First-principles data

We ran DFT (PBE) on the (010) monoclinic TiTaSiGe surface [Cm] (5.4 Å film) and found that its surface energy is 1.7 J/m2.
We ran PBE+D3(BJ) on a 2D form of trigonal SnSSe [P3m1] (2 layers) and found that its ionization potential is 6.2 eV.
We ran PET-MAD-S 1.6 (machine-learned potential) on orthorhombic Ge2SiC [Pmn21] (remark: doubtful: it relaxed to a cell whose proportions differ from the given one's by over 8%) and found that its formation energy is 0.3 eV/atom.
We ran DFT (PBEsol) on a neutral Ag vacancy in hcp Ag [P63/mmc] (36-atom cell, from the pure elements) and found that its formation energy is 1.0 eV. Measurements on Ag (Fm-3m) find a vacancy formation energy of 1.09 eV (near the melting point, equilibrium measurements).
We ran PBE+D3(BJ) on monoclinic WMo2VS8 [Cm] and found that its lattice constant a is 24.38 Å, its lattice constant b is 3.150 Å and its lattice constant c is 5.460 Å.
When Sb incorporated on the Te sublattice (SbTe) in tetragonal CdHgTe2 [P-4m2] (1 in 16) is calculated with PET-OMAD-S (machine-learned potential), the substitution energy is 1.0 eV.
When Si incorporated on the Al sublattice (SiAl) in trigonal In2AlN3 [P3m1] (1 in 4) is calculated with vdW-DF-C09 (remark: doubtful: it includes the strain energy of another functional's geometry), the substitution energy is 1.5 eV.
When S incorporated on the N sublattice (SN) (site 1 of 2) in beta-trigermanium tetranitride [P63/m] (1 in 16) is calculated with HSEsol (remark: doubtful), the net spin moment of the cell is 0.000 μB and the largest spin moment on one atom is 0.000 μB.
We ran MACE-MPA-0 (machine-learned potential) on a neutral Pt vacancy in PtPdSe2S2 [P21] (24-atom cell, from the pure elements) (remark: doubtful: it includes the strain energy of another functional's geometry) and found that its formation energy is 1.4 eV.
When rhombohedral Ga3AlO6 [R3] is calculated with DFT (PBE), the formation energy is -2.1 eV/atom.
We ran DFT (PBEsol) on a (110) thin film of HfCo (about 9 Å thick) and found that its density of states within about 0.2 eV of the Fermi level is 0.688 states/eV per atom.
We ran PBE+D3(BJ) on a 2D form of rhombohedral InGaS2 [R3m] (3 layers) (remark: doubtful) and found that its ionization potential is 6.3 eV.
We ran DFT (PBE) on the (10-10) surface plane of moncheite (platinum ditelluride) (3.5 Å film) and found that its mean distance to the nearest neighbour is 2.649 Å, its distance between the film's outermost nuclei is 1.619 Å and its shortest distance between two atoms is 2.649 Å.
We ran PET-OMAD-S+D3(BJ) (machine-learned potential) on monoclinic MgZnCl4 [P2/m] and found that its volume is 20 Å³/atom.
We ran DFT (r2SCAN) on the (0001) ilmenite-type magnesium metagermanate surface (13.9 Å film) and found that its surface energy is 1.1 J/m2.
We ran hybrid DFT (HSE06) on the (010) orthorhombic iron disulphide surface (10.8 Å film) (remark: doubtful) and found that its ionization potential is 5.9 eV.
When orthorhombic LaCd4 [Fmmm] is calculated with PET-MAD-S 1.6 (machine-learned potential), the volume is 25 Å³/atom.
We ran DFT (PBEsol) on ScInGa2N4 [Imma] and found that its density is 6.921 g/cm³, its mean distance to the nearest neighbour is 2.157 Å, its lattice constant a is 6.195 Å, its lattice constant b is 6.272 Å, its lattice constant c is 8.774 Å and its mean distance from Ga to its 6 nearest neighbours is 2.149 Å.
We ran DFT (PBE) on a neutral O vacancy (VO) (site 3 of 4) in monoclinic LaYNb2O8 [C2] (24-atom cell, from the pure elements) (remark: doubtful: it includes the strain energy of another functional's geometry) and found that its formation energy is 5.8 eV.
We ran PBE+D3(BJ) on Cd substituting for In (site 2 of 3) in In3GaTe4 [P3m1] (16.7% Cd) (remark: doubtful) and found that its net spin moment of the cell is 0.098 μB and its largest spin moment on one atom is 0.048 μB.
We ran PET-OMat-S (machine-learned potential) on monoclinic AlGa2B3N6 [Cm] and found that its bulk modulus is 231 GPa.
We ran DFT (PBE) on Pt incorporated on the Fe sublattice (PtFe) in C15 HfFe2 [Fd-3m] (1 in 16) and found that its substitution energy is -0.8 eV.
We ran MS2 on In substituting for Pb in a sheet of PbSb2Te4 (1 in 4) and found that its work function is 4.8 eV.
We ran PET-MAD-S 1.6 (machine-learned potential) on NaLi3F4 [Pm-3m] and found that its volume is 9 Å³/atom.
When the (11-20) gamma-molybdenum monocarbide surface (7.2 Å film) is calculated with DFT (PBEsol), the work function is 4.3 eV. When MoC (phase not stated) is measured, the work function is 3.8 eV.
We ran rigid-ion Morse (force field) on orthorhombic MgZnGe4O10 [Amm2] and found that its shear modulus (Hill average) is 88.40 GPa, its Young's modulus (Hill average) is 229.0 GPa, its highest zone-centre vibration of the computed cell is 934.0 cm⁻¹, its energy of mixing from MgGe2O5 and ZnGe2O5 in the Cmcm structure is 0.188 meV/atom, its Poisson's ratio (Hill average) is 0.295 and its longitudinal speed of sound in a polycrystal is 7.618 km/s.
We ran DFT (r2SCAN) on the (110) cristobalite-like germanium(IV) selenide surface [I-42d] (10.2 Å film) and found that its electron affinity is 4.7 eV.
We ran DFT (LDA) on a neutral S vacancy (VS) (site 1 of 3) in trigonal NbWS3Se [P3m1] (24-atom cell, from the pure elements) (remark: doubtful: it includes the strain energy of another functional's geometry) and found that its formation energy is 3.9 eV.
We ran DFT (PBE) on P incorporated on the Ge sublattice (PGe) (site 8 of 9) in monoclinic SnGe9 [Cm] (1 in 27) (remark: doubtful: it includes the strain energy of another functional's geometry) and found that its substitution energy is 0.5 eV.
We ran HSE06@PBE on the (100) t-zirconium oxide surface (14.3 Å film) (remark: doubtful: the cells may differ in a second way, such as a distortion that only some of them made, so their differences needn't come from the stated change) and found that its electron affinity is 1.5 eV. In the lab, ZrO2 (phase not stated) shows an electron affinity of 2.07 eV.
We ran DFT (LDA) on orthorhombic Sn3Si3Ge10 [Imm2] (remark: doubtful: it includes the strain energy of another functional's geometry) and found that its energy of mixing from Sn3Ge5 and Si3Ge5 in the Amm2 structure is 14.31 meV/atom.
We ran DFT (LDA) on rocksalt scandium monosulphide and found that its density of states within about 0.2 eV of the Fermi level is 0.509 states/eV per atom and its mean Fermi velocity is 7.459 10⁵ m/s.